First-principles data

Task: estimate the BLYP result for L12 TiRh<sub>3</sub>.
Answer: density of states within about 0.2 eV of the Fermi level 0.920 states/eV per atom and mean Fermi velocity 4.088 10⁵ m/s

Q: What does PBEsol give for LiPt<sub>3</sub> [Pm-3m] (fixed ErPt<sub>3</sub> cell) (remark: doubtful)?
A: The density of states within about 0.2 eV of the Fermi level is 0.761 states/eV per atom and the mean Fermi velocity is 4.110 10⁵ m/s.

Task: estimate the LDA result for BaY<sub>2</sub>N<sub>2</sub> [I4/mmm] (fixed BaY<sub>2</sub>O<sub>2</sub> cell).
Answer: density of states within about 0.2 eV of the Fermi level 0.915 states/eV per atom

Task: estimate the mBEEF result for V3MoC4 [P4/mmm] (on the lattice of V3CrC4).
Answer: density of states within about 0.2 eV of the Fermi level 0.478 states/eV per atom

Q: What does WC give for Nb2Au4Cd3 [P-3m1]?
A: The density of states within about 0.2 eV of the Fermi level is 0.611 states/eV per atom.

Task: estimate the PBEsol result for TiFe<sub>4</sub>Ir [F-43m] (ferromagnetic alignment).
Answer: density of states within about 0.2 eV of the Fermi level 1.249 states/eV per atom, spin polarisation near the Fermi level -7.75 % and largest spin moment on one atom 1.657 μB

Q: What does AM05 give for Mg<sub>2</sub>ScWO<sub>6</sub> [C2/m] (remark: doubtful: a missing or small moment may come from starting with too little spin, or none)?
A: The density of states within about 0.2 eV of the Fermi level is 0.426 states/eV per atom.

Task: estimate the r2SCAN result for CdScAu [P-62m] (fixed MgScAu cell).
Answer: density of states within about 0.2 eV of the Fermi level 0.743 states/eV per atom